DFT results

Formula, Case, Functional, Remark, 2D stress along the metal-oxygen chain axis (positive if tensile) [N/m], 2D stress along the halogen-bridged axis (positive if tensile) [N/m]
an NbOI2-type monolayer of NbOI2, "at +2% strain along the metal-oxygen chain axis with the other axis held, relaxed from a polar start", r²SCAN, not checked against measurements, 1.43, 0.09
NbOI2-type NbOCl2 monolayer, "at +2% strain along the halogen-bridged axis with the other axis held, relaxed from a polar start", r²SCAN, not checked against measurements, 0.12, 1.42